Simulation summary

With DFT (PBEsol), we obtain for perovskite CaTiO3 with 1 Ca replaced by Pb in a supercell of 8 formula units (stress-free) (remark: not checked against measurements; the perovskite cell's tilts and polarity may come from its cation order) an energy of formation from the perovskites, 0.875 CaTiO3 + 0.125 PbTiO3 of 47.8 meV per formula unit.